Computed values

When a 2D slab of orthorhombic MoReS4 (Pmma) (1-layer-thick film) is calculated with LDA, the E_vac − EF is 4.8 eV. When the orthorhombic Pb2SSe(100) surface (Pmmn) (8.6 Å thick) is calculated with PBE, the VBM depth below vacuum is 4.7 eV. When the zinc-blende SnGe(110) surface (11.0-Å-thick slab passivated with hydrogen) is calculated with PBE, the VBM depth below vacuum is 4.5 eV. When the (110) surface of B2 TiZn (Pm-3m) (13.2 Å film) is calculated with PBE (remark: doubtful: it includes the strain energy of another functional's geometry), the surface energy σ is 1.8 J m-2.